According to PBEsol, CsBrF2 [R-3m] has a softest optical mode frequency at q = 0 (negative if unstable) of 64.71 cm-1, a ⟨ε_∞⟩ of 2.758, an isotropically averaged refractive index n(λ → ∞) of 1.661 and a double refraction (n_e − n_o) of 0.228.

According to LDA, Bi2OS2 [P4/nmm] has a softest optical mode frequency at q = 0 (negative if unstable) of 27.78 cm-1.

According to SevenNet-0 (machine-learned potential), Mg3BeN2O [P4/mmm] has a softest optical mode frequency at q = 0 (negative if unstable) of 159.8 cm-1.

At the r²SCAN level, Sc2Co2MnRuGe4 [C222] (remark: not the ground state) shows a softest optical mode frequency at q = 0 (negative if unstable) of 66.86 cm-1.